LaMo₂Si₂C (space group P4/mmm, tetragonal), +2.4% uniaxial strain along [110] by PET-OMAD-S (machine-learned potential) -> mean atomic volume 16.1 Å³/atom
LaIrNi (space group Imma) by HSE06 -> mean atomic volume 17.5 Å³/atom
BaPdF₆ (space group Fm3̄m, cubic) by EV93 (remark: doubtful) -> effective mass of electrons 1.32 mₑ
YRuZn2 (space group I4/mmm) by r²SCAN -> calculated energy band gap 0.00 eV
ordered Cs₀.₅Rb₀.₅Br (space group P6̄m2, hexagonal), 3 + 3 superlattice by GGA-PBEsol -> orientationally averaged electronic relative permittivity εr,∞ 2.648, zero-frequency electronic refractive index (directional average) 1.627, optical birefringence (extraordinary minus ordinary) 0.040
NbVCo2Sb2 (space group P-4m2) by MACE-MPA-0 (machine-learned potential) (remark: without LO-TO splitting) -> highest phonon wavenumber at q = 0 (without LO–TO splitting) 223 1/cm
YAgSe₂ (space group P3̄m1, trigonal) by GGA-PBEsol -> lattice parameter a 4.020 angstrom, c lattice constant 6.550 angstrom, volumetric mass density 6.427 g cm⁻³, average nearest-neighbor distance ⟨dNN⟩ 2.836 angstrom; vs measured: YAgSe2 (orthorhombic, AgErSe2 type, P212121): density = 5.79 g/cm³ (X-ray density)
Sr₃CdIn₆O₁₂Te (space group R3m, rhombohedral) by GGA-PBEsol -> shear sound speed (polycrystalline) 1.355 km s⁻¹, Debye temperature ΘD from the average sound velocity 163.2 K